Within DFT (PBEsol), zinc metasilicate (ZnSiO$_{3}$) [C2/m] (uniaxially strained by -0.75% along [010]) (remark: doubtful) is found to have a hole mass (harmonic mean over directions) of 1.185 m_e.
Within LAK, a sheet of Sn2SSe (+1.6% uniaxial strain in its plane, at right angles to a shortest lattice vector) is found to have an ionization potential of 4.47 eV.
Within PET-OMat-S+D3(BJ) (machine-learned potential), MgZnSe2 [P3m1] (+2.25% uniaxial strain along [11-20]) is found to have a volume of 24.5 Å³/atom.
A sheet of ZrNI was studied in revPBE, where its calculated smallest direct gap equals 1.806 eV.